First-principles data

Within r2SCAN, ordered Hf0.25Ti0.75Si (space group Pmmm) (under an applied pressure of 2.5 GPa) is found to have a lattice constant a of 3.679 Å, a lattice constant b of 3.823 Å, a lattice constant c of 8.463 Å, a density of 6.061 g/cm³, a mean distance to the nearest neighbour of 2.653 Å and a shortest distance from Hf to its first shell of neighbours of 2.653 Å.